Simulation summary

Within DFT (PBE), ordered YIn₀.₅Ga₀.₅O₃ (P6̄m2, no. 187) (+2.4% [112̄0]/[0001] shear strain) is found to have an average nearest-neighbor distance of 2.082 Å, a min. O–1NN distance of 1.882 Å and a maximum distance from O to its first-shell neighbors of 2.332 Å.
Ru (P6₃/mmc, no. 194) was studied in DFT (PBE), where its average nearest-neighbor distance equals 2.681 Å, its a equals 2.705 Å, its lattice constant c equals 8.716 Å and its average distance from the Ru site to its 12 nearest neighbors equals 2.693 Å.
A 2D form of TiSSe was studied in DFT (PBEsol), where its average nearest-neighbor distance equals 2.459 Å, its height difference Δz between the highest and lowest atoms equals 3.109 Å, its a equals 3.361 Å and its average distance from the Ti site to its 6 nearest neighbors equals 2.489 Å.
MoCoZn₂ (P4/mmm, no. 123) (+2.25% [001]/[110] shear strain) was studied in DFT (PBE), where its average nearest-neighbor distance equals 2.586 Å, its min. Mo–1NN distance equals 2.615 Å and its maximum distance from Mo to its first-shell neighbors equals 2.861 Å.
Within PBE+D3(BJ), WNbO4 (P-6m2) (-3% biaxial strain in the (0001) plane, other dimensions held) is found to have an average nearest-neighbor distance of 2.033 Å, a min. W–1NN distance of 2.035 Å and a maximum distance from W to its first-shell neighbors of 2.035 Å.
Within DFT (PBEsol), FeRu (P4/mmm, no. 123) (+1% strain along [100], no Poisson relaxation) (remark: doubtful) is found to have an average nearest-neighbor distance of 2.545 Å, a min. Fe–1NN distance of 2.545 Å and a maximum distance from Fe to its first-shell neighbors of 2.595 Å.
TiO₂ (P3₂21, no. 154) (+1.6% equibiaxial strain in (0001), other strain components zero) was studied in DFT (PBEsol), where its average nearest-neighbor distance equals 1.821 Å, its min. Ti–1NN distance equals 1.821 Å and its maximum distance from Ti to its first-shell neighbors equals 1.821 Å.
Within DFT (PBEsol), γ-P3N5 (Imm2) (-3.6% uniaxial strain along [001], other dimensions held) is found to have an average nearest-neighbor distance of 1.661 Å, a min. N–1NN distance of 1.582 Å and a maximum distance from N to its first-shell neighbors of 1.745 Å.
Within DFT (PBEsol), Ba₂FeNbO₆ (P4/mmm, no. 123) (-3% equibiaxial strain in (110), other strain components zero) (remark: not the ground state) is found to have an average nearest-neighbor distance of 2.109 Å, a min. O–1NN distance of 1.952 Å and a maximum distance from O to its first-shell neighbors of 2.054 Å.
NbVC₂ (R3̄m, no. 166) (in the unit cell of ZrVC₂) was studied in DFT (PBEsol), where its average nearest-neighbor distance equals 2.183 Å and its average distance from the Nb site to its 6 nearest neighbors equals 2.237 Å.
Within DFT (PBEsol), ordered Hf₀.₅Ti₀.₅O₂ (P4̄2₁m, no. 113) (+2.4% equibiaxial strain in (001), other strain components zero) is found to have an average nearest-neighbor distance of 1.975 Å, a min. O–1NN distance of 1.921 Å and a maximum distance from O to its first-shell neighbors of 2.110 Å.
ordered GaP₀.₅As₀.₅ (P4̄m2, no. 115) (in the unit cell of In₂PAs) was studied in DFT (PBE), where its average nearest-neighbor distance equals 2.616 Å and its average distance from the Ga site to its 4 nearest neighbors equals 2.630 Å.
Within DFT (PBEsol), FeB (Pnma, no. 62) (+1% strain along [001], no Poisson relaxation) is found to have an average nearest-neighbor distance of 1.958 Å, a min. Fe–1NN distance of 2.120 Å and a maximum distance from Fe to its first-shell neighbors of 2.144 Å.
Within PBE+D3(BJ), V2WMoS8 (Pmm2) (+1.6% biaxial strain in the (010) plane, other dimensions held) is found to have an average nearest-neighbor distance of 2.366 Å, a min. V–1NN distance of 2.351 Å and a maximum distance from V to its first-shell neighbors of 2.377 Å.
InAl₂P₃ (P3m1, no. 156) (in the unit cell of InAl₂As₃) was studied in DFT (PBEsol), where its average nearest-neighbor distance equals 2.475 Å and its average distance from the P site to its 4 nearest neighbors equals 2.520 Å.
ordered GaP₀.₄As₀.₆ (R3m, no. 160) (in the unit cell of In₅P₂As₃) was studied in DFT (PBEsol), where its average nearest-neighbor distance equals 2.571 Å and its average distance from the Ga site to its 4 nearest neighbors equals 2.601 Å.